First-principles data

| crystal | space group | system | theory | remark | result |
|---|---|---|---|---|---|
| CuInP2S6 single layer adopting the CuInP2S6-type lattice | - | ε_xx = ε_yy = -4%, uniform P → −P switching in a fixed cell | DFT (r2SCAN) | not checked against measurements | switching barrier 148.00 meV per 10-atom cell |
| bare W(110) slab | - | reaction Mo(CO)6 → Mo(CO)5* + CO* at a full inhibitor layer of (dimethylamino)trimethylsilane (bound by SiMe3(NMe2) → SiC5H14N* + ½ H2; 2.0 per nm²), less one molecule per cell,, 1.48 nm² supercell, gas pressure 10 Pa | transition-state theory on r²SCAN+rVV10 | not checked against measurements; an upper limit; other bonds change too; with estimated vibrations | log10 of the net rate per site in s⁻¹, ignoring competing reactions (150 °C) 4.2; log10 of the net rate per site in s⁻¹, ignoring competing reactions (250 °C) 4.2; log10 of the net rate per site in s⁻¹, ignoring competing reactions (350 °C) 4.1 |
| the aqueous cleavage of the Ge-Si bond of GeH(SiH3)2-SiH3 (a cluster model of SiGe) by F⁻ | - | 3 further explicit waters, etchant at 1 mol/L, an alternative to the lowest path found, direct path with no adduct | ωB97M-V/C-PCM//B3LYP-D4 | this method missed its lab check; rough, as a constrained structure stands in for a saddle; ωB97M-V's barriers for Ge and SiGe are far above those from measured etch rates | Gibbs energy barrier at 25 °C (largest rise from the reactants or any minimum reached first) 177.5 kJ/mol |
| a-InGaZnO4 obtained at a quenching rate of 270 K ps⁻¹ | - | O atom (bonded to 1 In and 3 Zn; 2.47 Å from the defect) at interstitial H (charge -1; as H on metal; nearest metals Ga at 1.7 Å, Zn at 1.8 Å, Zn at 2.6 Å, In at 3.0 Å and Ga at 3.1 Å) | HSE06 on r²SCAN geometries | such values missed their lab check; a learned potential made the glass; usually not the lowest form at this charge | quadrupole coupling C_Q of ¹⁷O -2.55 MHz |
| a-SiO2 (4.1 OH/nm²) | - | reaction O-H* + Zr(NMe2)4 → O-Zr(NMe2)3* + HNMe2 (Zr(NMe2)4 = tetrakis(dimethylamido)zirconium) at a full inhibitor layer of bis(dimethylamino)dimethylsilane (bound by SiMe2(NMe2)2 + H* → SiC4H12N* + C2H7N; 2.1 per nm²), less one molecule per cell,, supercell area of 1.45 nm² | optB88-vdW//r²SCAN+rVV10 | not checked against measurements; one patch of a glass that a learned potential made; the reference layer relaxed to a lower form; the slab has a lower form | reaction energy (from the separated reactants to the adsorbed products) -2.37 eV; reaction energy (from the separated reactants to the separated products) -1.58 eV |
| the gas-phase insertion SiHCl3 + SiH2 → SiH2ClSiHCl2 | - | - | r²SCAN-D4//ωB97X-D3(BJ) | - | reaction enthalpy at 298 K -237.9 kJ/mol |
| polar orthorhombic (Pca21) Hf0.5Zr0.5O2 with Sr on 3.12% of the cation sites and compensating vacancies on 1.56% of the O sites | - | (001) film at -2% biaxial strain, one quasi-random Zr16Hf15SrO63 cell, single domain, axis 1 the long one and 3 along the polarization as counted from fluorite | DFT (r2SCAN) | not checked against measurements | piezoelectric constant e33 -0.74 C/m²; piezoelectric constant e31 -0.85 C/m²; piezoelectric constant e32 -1.75 C/m²; piezoelectric constant e15 -0.07 C/m²; piezoelectric constant e24 0.73 C/m² |
| gaseous GaMe(OiPr) | - | name: isopropoxo(methyl)gallium | ωB97X-D3(BJ) | - | Ga-C distance (center to ligand) 1.994 Å; Ga-O distance 1.804 Å; C-Ga-O angle 112 degrees |
| aqueous conversion of [WO(HO2)(H2O2)(O2)(OH)] (roughly pentagonal bipyramidal, singlet, ligand bound by 3 O and 2 OH, protonated at O and coordinated O ×2) to [WO(H2O2)(O2)2(H2O)] (pentagonal bipyramidal, singlet, ligand bound by 4 O and 1 OH, protonated at O and coordinated O) | - | balanced by liquid water; ligand, in any protonation state: peroxide | r²SCAN-D4/SMD//B3LYP-D4 with no outer waters | not checked against measurements | standard Gibbs energy change at 25 °C 7.0 kJ/mol |
| (2×1) Si(100) with F on every dimer atom, one each | - | etch step (*Si)SiF3 + F(g) → *Si• + SiF4(g) (F• breaking the last Si-Si back bond; once the site has reacted with 2 F2; Ge in place of one of the site's Si neighbours), cell area 1.18 nm² | rev-vdW-DF2//r²SCAN+rVV10 | not checked against measurements; its electronic state is in doubt | reaction energy (from the separated reactants to the adsorbed products, before desorption) -4.80 eV; desorption energy of the gaseous product 0.37 eV |
| H–Si bond scission in adsorbed SiH to give adatoms on oxygen-precovered Mo(110) (10.7 O atoms/nm²) | - | A = 1.12 nm² | harmonic transition-state theory on RPBE//rev-vdW-DF2 | the layer has a lower arrangement that the search missed; the barrier may be far too high, as the path may not begin at the reactant's lowest pose; the layer rearranges into a higher form than its reference, and a lower one may exist; the saddle is mainly another motion than the bond's breaking | log10 of the forward rate constant in s⁻¹ (200 °C) 6.7; log10 of the forward rate constant in s⁻¹ (300 °C) 7.8; log10 of the forward rate constant in s⁻¹ (400 °C) 8.6 |
| trigonal Te | P3121 | interstitial Ti | hybrid DFT (HSE06) | an unsure finite-size correction; a lower state may be missing; spin-orbit coupling matters here, and is left out; less sure for a partly filled d or f shell; a charge may not be stable; this method missed its lab check | transition level above valence band (+2/+1) 0.26 eV; transition level below conduction band (+2/+1) 0.46 eV |